compound	symmetry	functional	result
hexagonal Sc₃Hf₃MnTe₂	No. 189	r2SCAN	magnetic moment on the scandium atom 0.08 Bohr magnetons; magnetic moment on the manganese atom 2.75 Bohr magnetons
C2H4AgN5O5	Cc	r2SCAN+rVV10	bulk modulus divided by modulus of rigidity 2.94; longitudinal speed of sound 3.72 km/s; transverse speed of sound 1.80 km/s; average speed of sound 2.02 km/s; Debye temperature θD 283 K; lower limit of lattice thermal conductivity 0.90 W m⁻¹ K⁻¹